Calculated properties

Mo2RhCoAl4 (R-3m, rhombohedral) (at 12 GPa) was studied in LAK, where its net moment equals 0.60 μB per atom.

Within r2SCAN, Ba2MnFeF8 (P21/m, monoclinic) is found to have a net moment of 0.08 μB per atom.

Within AM05, FeTe (iron telluride) (P63/mmc, hexagonal) (on the lattice of MnTe) is found to have a net moment of 0.00 μB per atom.

Within PW91, TiVO4 (Cmmm, orthorhombic) (+0.5% uniaxial strain along [001]) is found to have a net moment of 0.17 μB per atom.

Li14MnCoO9 (P3, trigonal) was studied in PBE+U, where its net moment equals 0.32 μB per atom.

Within PBEsol0, TaTiV2O8 (Cm, monoclinic) (-1% biaxial strain in the (001) plane) is found to have a net moment of 0.25 μB per atom.

Ba2HfRuO6 (Fm-3m, cubic) (-0.75% uniaxial strain along [001]) was studied in r2SCAN, where its net moment equals 0.20 μB per atom.

Pb3ZrRu2O9 (Cmmm, orthorhombic) was studied in r2SCAN, where its net moment equals 0.27 μB per atom.

Within PBE+U, Co2Cr3O8 (P63mc, hexagonal) is found to have a net moment of 0.31 μB per atom.

Within PBE+U, Gd2Mo3Si4 (P21/c) is found to have a net moment of 1.55 μB per atom.

Within r2SCAN, MnCoPt6 (P4/mmm, tetragonal) is found to have a net moment of 1.02 μB per atom.

Within optB88-vdW, ScBi2FeO6 (R3, rhombohedral) (+0.75% uniaxial strain along [0001]) (remark: not the ground state) is found to have a net moment of 0.50 μB per atom.

Within PBEsol, CrCoAs (P4/nmm, tetragonal) is found to have a net moment of 0.67 μB per atom.

V2Te3 (R-3, rhombohedral) (+2% biaxial strain in the (0001) plane) was studied in PBE, where its net moment equals 0.81 μB per atom.

MnTe2 (manganese ditelluride) (Pa-3, cubic) was studied in PBEsol, where its net moment equals 0.99 μB per atom.

Within MS2, La2Mn2O3Se2 (I4/mmm, tetragonal) (-3% uniaxial strain along [100]) is found to have a net moment of 0.18 μB per atom.

Within PBE, AuCrS2 (P-3m1) (on the lattice of AuCrSe2) is found to have a net moment of 0.76 μB per atom.

Tl2MnO2F (C2/m, monoclinic) was studied in r2SCAN, where its net moment equals 0.00 μB per atom.

Within r2SCAN, CuAsF4 (Cmmm, orthorhombic) (at 8 GPa) is found to have a net moment of 0.04 μB per atom.

Ca2CuFe2O5 (Cmmm) was studied in r2SCAN, where its net moment equals 0.00 μB per atom.

Hf2Ti2VSi3 (Pm, monoclinic) (+1.5% biaxial strain in the (010) plane) was studied in PBEsol, where its net moment equals 0.08 μB per atom.

Within rVV10, AuVO2 (R-3m) is found to have a net moment of 0.25 μB per atom.

CoNiAl2 (Pm, monoclinic) was studied in PBE, where its net moment equals 0.10 μB per atom.

Co2FeAl (Cmmm) (Cmmm order with 67% unlike pairs) was studied in PBE, where its net moment equals 1.24 μB per atom. In the lab, Co2FeAl (Heusler, Fm-3m) shows a saturation moment per atom of 1.3 μB (polycrystal, 4.2 K, SQUID magnetometry).

Within PBE+U, K2Hf4Cr2O13 (C2/m) is found to have a net moment of 0.19 μB per atom.

MnNiO2 (I41/amd, tetragonal) was studied in PBE, where its net moment equals 1.54 μB per atom.

Within r2SCAN, HfNbTi2O8 (Cmm2, orthorhombic) (at 5 GPa) is found to have a net moment of 0.09 μB per atom.

HgMnS2 (P3m1, trigonal) was studied in r2SCAN (remark: not the ground state), where its net moment equals 1.25 μB per atom.

VNbO4 (Pmma, orthorhombic) was studied in PBEsol, where its net moment equals 0.27 μB per atom.

Within r²SCAN+rVV10, HFeSe2 (Pnnm, orthorhombic) is found to have a net moment of 0.23 μB per atom.

FeMnF4 (Cmmm) was studied in PBE, where its net moment equals 0.17 μB per atom.

Within r2SCAN, Hf2TiVO8 (P2, monoclinic) is found to have a net moment of 0.08 μB per atom.